Simulation summary

When a (331)-oriented Heusler AlMnNi2 surface is calculated with DFT-r2SCAN, the work function φ is 4.4 eV. We ran AMSET without the carriers' screening of phonons (r2SCAN's bands fitted to HSE06's, with spin-orbit coupling) on chalcopyrite MgSiAs2 and found that its ratio of POP to total scattering rate for electrons in the pristine crystal at T = 600 K is 94 %, its AMSET n-type PF_best/PF_worst at 600 K and the optimal doping for the best axis is 1.6, its n-type PF_max at 600 K (AMSET, best axis) is 30.8 μW/(cm K²), its electrical conductivity σ calculated with AMSET for 10¹⁹ cm⁻³ electron doping at 600 K is 123 S/cm and its μ_e (n = 10¹⁹ cm⁻³, 600 K, AMSET) is 77 cm²/(V s). When Ta2O9Te2 in No. 14 is calculated with DFT-HSE06, the computed direct band gap is 4.77 eV. We ran r2SCAN+DMFT at 600 K with a fixed double counting on the Fe-Ir compound FeIr8 in No. 139 (remark: with mostly assumed scattering) and found that its electronic thermal conductivity κ_e in the paramagnetic state at 600 K from DMFT is 140.5 W m-1 K-1. When GaMg2PN4 in No. 31 is calculated with DD-r2SCANH with spin-orbit coupling, the offset of the lowest direct gap above the band gap computed with DD-r²SCANH is 0.00 eV. We ran DFT-r2SCAN on SrBiO3 (strontium bismuth oxide) in No. 146 (temperature: 900, doping: 19) and found that its N_v*K* for 10¹⁹ electrons/cm³ at T = 900 K is 0.2, its n-type power factor anisotropy at 900 K (best-axis peak over worst-axis value at the same doping) is 1.1, its p-type complexity factor N_v*K* at 900 K and p = 10¹⁹ cm⁻³ is 0.2 and its p-type PF_best/PF_worst at 900 K and the optimal doping for the best axis is 2.3. We ran DFT-r2SCAN on the (102) surface of CuBS2 in I-42d and found that its surface formation energy is 0.5 J/m². We ran DFT-HSE06 on perovskite UKO3 and found that its thermal-conductivity-weighted median phonon mean free path at 300 K from HSE06 BTE calculations is 9.3 nm and its 4ph share of the total scattering rate of heat-carrying phonons at 300 K (HSE06 phonon BTE) is 17.7 %. We ran r2SCAN+rVV10 on a (010)-oriented KSbSe2 surface in No. 2 and found that its surface formation energy is 0.2 J/m². We ran DFT-r2SCAN on a (110) slab of LiCuIn2Se4 (lithium copper indium selenide) in No. 82 and found that its surface formation energy is 0.8 J/m². We ran r2SCAN+U on Ra2Mn(OH)6 in P21/c (remark: without LO-TO splitting) and found that its highest phonon wavenumber at q = 0 (without LO–TO splitting) is 3723 cm^-1. We ran DFT-r2SCAN on a (10-11) slab of GdCo3ZnB (gadolinium cobalt zinc boride) in No. 191 and found that its work function φ is 3.8 eV. When the (40-1) surface of Bi3Se2S2 in C2/m is calculated with r2SCAN+rVV10, the surface formation energy is 0.3 J/m². When a (10-10)-oriented dugganite-type V2Zn3Pb3TeO14 surface is calculated with DFT-r2SCAN, the ionization potential (IP) is 7.0 eV. We ran the Boltzmann equation for a metal (r2SCAN, scaled by Ziman's formula, with PBEsol's spin-orbit correction) on Pt7Cu in Fm-3m and found that its ρ_ph(77 K) from Ziman's formula (r2SCAN, with any SOC correction) is 2.76 uOhm cm. We ran DFT-r2SCAN on BaY2NiO5 (barium yttrium nickel oxide) in No. 71 and found that its maximum local moment m_max is 1.54 Bohr magnetons, its spontaneous magnetization is 0.00 T and its magnetic energy difference ΔE = E_other − E_FM (lowest-energy other order) is -87 meV per magnetic atom.